gas-phase reaction [ZnH(OMe)]2 → 2 ZnH(OMe) | a collision-limit estimate on r2SCAN-D4//PBE0-D3(BJ) (remark: not checked against measurements) | log10 of the upper limit to the high-pressure-limit rate constant (s⁻¹) at 200 °C: -1.0 | log10 of the upper limit to the high-pressure-limit rate constant (s⁻¹) at 300 °C: 2.2 | log10 of the upper limit to the high-pressure-limit rate constant (s⁻¹) at 400 °C: 4.4
amorphous InGaZnO_x (In/Ga/Zn molar ratio 5/1/6), O atom (bonded to 1 In and 2 Zn; 3.87 Å from the defect) at interstitial H (charge +1; as a hydroxyl; nearest metals Zn at 2.2 Å, Zn at 2.3 Å, Zn at 2.4 Å, In at 2.8 Å and In at 2.9 Å) | HSE06 on r2SCAN geometries (remark: such values missed their lab check; a learned potential made the glass) | ¹⁷O quadrupole coupling C_Q (eQV_zz/h): -2.44 MHz
model native oxide of W: a-WO3, 4.1 OH nm⁻², MoO2Cl2 adsorbed on a full inhibitor layer of (dimethylamino)trimethylsilane (bound by SiMe3(NMe2) + H* → SiC3H9* + C2H7N; 2.7 per nm²), less one molecule per cell,, surface cell area 1.46 nm², p = 10 Pa | transition-state theory on r2SCAN+rVV10 (remark: not checked against measurements; one patch of a glass that a learned potential made; with estimated vibrations) | log10 of the equilibrium site occupancy (fraction of sites) by the intact molecule at 400 °C, neglecting reactions: -8.4
Ta substituting for one Cu atom at a depth of 2.1 Å in Cu(111) | rev-vdW-DF2 | Ta height above the topmost atoms of the clean surface: -1.93 Å | Ta offset from the lattice site: 0.12 Å | r(Ta–nearest Cu): 2.58 Å | AIM atomic charge q_Ta: 1.05 e | largest shift in a host atom's position: 0.17 Å
wz-AlN with a cation-site B concentration of 8.33%, (0001) film, equibiaxial strain +1%, one SQS realization (Al44B4N48), lowest unconstrained path found for polarization switching in 48 f.u. | DFT-PBEsol (remark: not checked against measurements) | activation barrier for ferroelectric switching: 80.2 meV per formula unit
tetragonal (P42/nmc) phase of Hf0.5Zr0.5O2 doped with Er on 18.8% of cation sites, with 4.69% of the O sites vacant for charge compensation, fully relaxed Hf13Zr13Er6O61 supercell, one special quasi-random structure | DFT (LDA) (remark: not checked against measurements; the tetragonal cell is distorted, and is tetragonal only on average; nearer to cubic than to tetragonal) | shortest axis of the pseudocubic unit cell: 5.067 Å | pseudocubic lattice parameter bpc, with apc ≤ bpc ≤ cpc: 5.075 Å | longest edge of the pseudocubic cell: 5.075 Å
hydroxylated α-cristobalite SiO2(101) (4.9 OH/nm², single silanols), etch step (*O)2ZrF2 + H2O(g) → (*O)ZrF2(OH)···*OH (H2O adding across the Zr-O back bond; once the site has reacted with 1 HF; Zr in place of the reacting Si atom; the site also has a dative bond to *OH), supercell cross-section 1.63 nm² | transition-state theory on HSE06-D3(BJ)//r2SCAN+rVV10 (remark: r2SCAN+rVV10 missed its lab check on barriers) | log base 10 of the number of barrier crossings per second per open site from the gas at 250 °C and 1 Torr: 3.3 | log base 10 of the number of barrier crossings per second per open site from the gas at 600 °C and 1 Torr: 3.0 | common logarithm of the rate coefficient in s⁻¹ for crossing the barrier from the adsorbed state at 25 °C: 1.2 | common logarithm of the rate coefficient in s⁻¹ for crossing the barrier from the adsorbed state at 250 °C: 6.1 | common logarithm of the rate coefficient in s⁻¹ for crossing the barrier from the adsorbed state at 600 °C: 8.7
the reaction AlClF2* → AlF2* + Cl* on Al/Co-terminated CoAl(110) | harmonic transition-state theory on RPBE//rev-vdW-DF2 | decadic logarithm of the forward rate coefficient in s⁻¹ at 200 °C: 11.6 | decadic logarithm of the forward rate coefficient in s⁻¹ at 300 °C: 11.8 | decadic logarithm of the forward rate coefficient in s⁻¹ at 400 °C: 12.0 | log10 of the backward rate constant in site⁻¹ s⁻¹ at 300 °C and unit coverages: 10.2 | log10 of the probability of reaction per surface impingement from the gas at 300 °C: 0.0
GaInO4Zn (space group P2/m), antimony replacing gallium, Ga and Zn ordered in rows, charge +2, atom: O with 1 Ga at 1.95 Å, 1 Sb at 2.05 Å and 2 Zn at 2.10 Å, 2.1 Å from the defect | HSE06 ΔSCF on r2SCAN geometries (remark: such values missed their lab check) | oxygen 1s core-electron binding energy minus its value at the same site in the defect-free lattice: 1.83 eV | O 1s binding energy minus its site-averaged value in the defect-free lattice: 1.89 eV
a free-standing (001) film of 6 cation layers cut from monoclinic (P21/c) ZrO2, with 1 H2O taken up on each face per 27 Å² cell | HSE06 on r2SCAN+rVV10 geometries (remark: this method missed its lab check; sensitive to the arrangement of H; the k-mesh can miss a band edge) | ionization energy from the bulk VBM averaged over both surfaces: 7.80 eV
tetragonal (P42/nmc) Hf0.5Zr0.5O2 with Sc on 6.25% of the cation sites and W on 3.12% of the cation sites, stress-free, one quasi-random Zr15Hf14Sc2WO64 cell | DFT-PBEsol (remark: not checked against measurements) | ε∞ (mean): 5.42
[Bi(OH)(H2O)5]2+ cation in aqueous media, pentagonal pyramidal, singlet | ωB97M-V/SMD//B3LYP-D4 with 12 explicit outer waters | ⟨Σq_IAO⟩ of the outer waters: 0.49 e
MoF2 on the (110) surface of molybdenum | optB88-vdW//rev-vdW-DF2 (remark: the same calculation in rev-vdW-DF2 missed its lab check) | E_form (ref. Mo(s), HF(g), H2(g)): -2.18 eV
product complex of the gas-phase protolysis Ru(C2H5)Cp(CO)2 + N2H4 → Ru(NH2NH)(C2H5)(CO)2 + CpH, spin-zero state | r2SCAN-D4//ωB97X-D3(BJ) (remark: not checked against measurements) | 298 K enthalpy referenced to the isolated reactants: 45.4 kJ/mol
one F atom replacing one O atom in amorphous In-Ga-Zn oxide (In:Ga:Zn atomic ratio 1:2:1), O site originally coordinated by two Ga (1.84, 1.93 Å), one In (2.10 Å) and one Zn (2.30 Å) | HSE06 (relaxed in HSE06) (remark: a learned potential made the glass; not checked against measurements; one site in one model) | reaction energy for filling the oxygen vacancy with ½F2 (charge state 0 → +1, Fermi level at the CBM, negative if favorable): -3.56 eV | reaction energy for filling the oxygen vacancy with ½F2 (charge state +2 → +1, Fermi level at the CBM, negative if favorable): -4.36 eV
Si(100)-(2×1), with one Br on each dimer atom, one impact of a neutral 25 eV H atom, incident along the normal, aimed at a point 0.1 Å from the highest Si atom, on a line that passes 0.77 Å from Br 2.1 Å above the top and 0.10 Å from Si at the top, slab at 0 K, at the moment of the greatest force on the projectile | r2SCAN+rVV10 on r2SCAN geometries (remark: not checked against measurements; one trajectory, not a mean) | system potential energy measured from that of the unperturbed target and the free projectile: 16.83 eV